Computed values

amorphous InGaZnO4 with a low mass density of 4.75 g cm⁻³, O atom (bonded to 2 In and 1 Ga at 1.84 to 2.41 Å), quenched sample no. 2, free of defects; HSE06 on r2SCAN geometries (remark: such values missed their lab check; a learned potential made the glass); quadrupole coupling C_Q of ¹⁷O -4.83 MHz